First-principles data

r2SCAN meta-GGA run on AlLi3 (space group Fm-3m, no. 225) finished: net moment = 0.00 μB/atom
DFT (PBEsol) run on NiP8Ti (space group P-31c, no. 163) finished: calculated band gap = 0.00 eV
Boltzmann equation in r²SCAN+rVV10 run on K2TlBi2 (space group Pnma), temperature: 300 finished: mean lattice thermal conductivity at 300 K by the Boltzmann equation in r2SCAN = 0.24 W/(m K), lattice thermal conductivity in its worst direction at 300 K by the Boltzmann equation in r2SCAN = 0.21 W/(m K), ratio of the best direction's lattice thermal conductivity to the worst's at 300 K by the Boltzmann equation in r2SCAN = 1.37, mean width of the phonons, as a share of their frequency, in r2SCAN with dispersion forces at 300 K = 5.0 %, share of the lattice thermal conductivity that is tunnelling between modes in r2SCAN with dispersion forces at 300 K = 30 %
r2SCAN meta-GGA run on Mo2NbTi2 (space group I4/mmm, no. 139) finished: net moment = 0.00 μB/atom
anisotropic Eliashberg theory in PBEsol run on BeSiSr (space group P-6m2, no. 187) finished: superconducting temperature by anisotropic Eliashberg theory = 1.4 K
r2SCAN meta-GGA run on CrGeInS4 (space group P2/m, no. 10) finished: density = 3.85 g/cm³, energy above competing phases = 146 meV/atom, cohesive energy = 3.67 eV/atom
PBE, for the best-conducting or the mean polarisation run on PdPo2 (space group P-3m1, no. 164), wavelength: 633, thickness: 10 finished: energy of the lowest plasmon for the best-conducting or the mean polarisation = 13.13 eV
r²SCAN+rVV10 run on Li2SiTe4Zn (space group I-42m, no. 121) (remark: without LO-TO splitting) finished: top optical phonon = 386 cm-1
a learned potential, which relaxed it where DFT didn't run on CaH8Re (space group I4mm, no. 107) finished: volume, as a learned potential alone relaxes it = 8.81 Å³ per atom, formation energy, as a learned potential alone relaxes it = -0.090 eV per atom, energy above rivals, as a learned potential alone relaxes it = 115 meV per atom
DFT (PBEsol) run on As2Pd2Rb (space group C2/m, no. 12) finished: phonon-limited resistivity at 300 K along the best direction = 26.45 μΩ cm, ratio of the highest to the lowest resistivity by direction = 26.12, phonon-limited resistivity at 77 K by Ziman's formula = 8.56 μΩ cm, rise of the phonon-limited resistivity with temperature at 300 K = 0.351 % per K, Drude lifetime of the electrons at 300 K = 10.4 fs, plasma energy in PBEsol = 3.24 eV
r2SCAN meta-GGA run on BiBr2O (space group C2/m, no. 12) finished: electronic permittivity = 5.39
r2SCAN meta-GGA run on BiGaO3 (space group Pc, no. 7) finished: net moment = 0.00 μB/atom